Crystal	Case	Method	Remark	Initial-state indium 1s core-electron binding energy minus its mean value in the film without defects [eV]	In 1s binding energy shift in the initial-state approximation, relative to the same atom without the defect [eV]
underdense amorphous InGaZnO4 of density 4.75 g/cm³	In atom (bonded to 5 O; 3.33 Å from the defect) at interstitial H (charge +1; as a hydroxyl; nearest metals Zn at 2.4 Å, Ga at 2.5 Å, Ga at 2.6 Å, In at 2.8 Å and In at 3.0 Å)	r2SCAN	not checked against measurements; a learned potential made the glass; includes a lasting rearrangement of the glass; without the cell's charged background, about 0.2 eV higher per unit of positive charge; with the core hole its sign may differ	0.01	0.19